DFT results

When the reaction H2O(g) → OH* + H* (dissociative adsorption) at the two atoms of one dimer (bare Si and bare Si) on (2×1)-reconstructed Si(001) slab with the remaining surface sites capped by Cl atoms (simulation cell of area 2.36 nm²) is calculated with transition-state theory on r²SCAN+rVV10 (remark: this method missed its lab check on barriers), the log10 of the rate constant of crossing the barrier in s⁻¹ (from the adsorbed state, 400 °C) is 10.8, the log10 of the rate constant of crossing the barrier in s⁻¹ (from the adsorbed state, 600 °C) is 11.3, the log10 of the rate constant of crossing the barrier in s⁻¹ (from the adsorbed state, 800 °C) is 11.6 and the log10 of the rate constant of crossing the barrier in s⁻¹ (from the adsorbed state, 1000 °C) is 11.8.